Compound; Space group; System; Theory; Remark; Result
orthorhombic Al4CO4; Cmc2_1; niobium-for-aluminum substitution (site 3 of 3), x_Nb = 4.17%; r2SCAN; doubtful: differences from other cells or methods may come from unequal k-meshes, smearings or other settings; maximum site-projected spin moment 0.880 μB
monoclinic Sc4Te4Se(110) slab; C2/m; thickness t = 7.5 Å; SG4; -; average DOS within approximately ±0.2 eV of the Fermi level 0.657 states/eV per atom
hexagonal Mg5Zn; P-6m2; -; PBEsol; -; average DOS within approximately ±0.2 eV of the Fermi level 0.398 states/eV per atom
tetragonal FeRh5Pt4; P4/mmm; -; PBEsol; not the ground state; "a-axis length 2.705 Å; lattice constant c 18.97 Å; crystal density 16.16 g/cm^3; average nearest-neighbour interatomic distance 2.660 Å; minimum atomic pair distance r_min 2.555 Å"
hexagonal NbCo; P6_3/mmc; -; PBEsol; -; "a-axis length 4.965 Å; lattice constant c 7.687 Å; crystal density 9.218 g/cm^3; average nearest-neighbour interatomic distance 2.493 Å; minimum atomic pair distance r_min 2.321 Å"
RbCrVCl6; -; (11-20) surface slab, ~9 Å thick; PBEsol; -; ionization potential 4.88 eV
hexagonal SrAuAs; P6_3/mmc; germanium-for-arsenic substitution, sublattice concentration 1/8; r2SCAN; doubtful; substitutional energy 0.91 eV
monoclinic Cu2Ge3O8(100) slab; C2/m; thickness t = 9.6 Å; r2SCAN+D3(BJ)-ATM; not the ground state; surface energy γ 0.79 J/m²